Calculated properties

| formula | space group | case | functional | remark | result |
|---|---|---|---|---|---|
| ZnSb2O5 | #61 | - | a photovoltaic cell's simulation (drift-diffusion, with HSE06's gap and AMSET on r²SCAN's bands) | - | PCE under a 638 nm laser 0.00 % |
| YTlTe4 | #125 | - | a photovoltaic cell's simulation (drift-diffusion, with HSE06's gap and AMSET on r²SCAN's bands) | - | PCE under a 638 nm laser 1.22 %; fill factor under 638 nm laser illumination 36 %; Jsc/Pin (638 nm laser) 506 mA/W; open-circuit photovoltage under laser excitation at 638 nm 0.07 V |
| Bi2CdO5 | Pbca | light: 638, lifetime: 1, gap: HSE06, bands: semilocal, shift: -0.17 | a photovoltaic cell's simulation (drift-diffusion from r²SCAN and HSE06, with an input set by hand) | with an input set by hand | PCE under a 638 nm laser 21.7 %; open-circuit photovoltage under laser excitation at 638 nm 0.77 V; Jsc/Pin (638 nm laser) 425 mA/W; fill factor under 638 nm laser illumination 66 % |